Crystal & Symmetry & System & Functional & Remark & Surface energy γ [J m⁻²] \\
\hline
AlBNSb (11$\bar{2}$0) & P3m1 & film 3.4 angstroms in thickness & r2SCAN+rVV10 & doubtful: it includes the strain energy of another functional's geometry & 0.38 \\
Ti-Mg compound TiMg & Pm$\bar{3}$m & (110) face, film 11.8 angstroms in thickness & EAM (force field) & - & 0.80 \\
BeCd$_4$Se$_2$Te$_3$ (010) & Cm & film 4.3 angstroms in thickness & PET-OMAD-S (machine-learned potential) & - & 0.25 \\
tetragonal thallium monoselenide (101) & I4/mcm & film 10.8 angstroms in thickness & PBE & - & 0.26 \\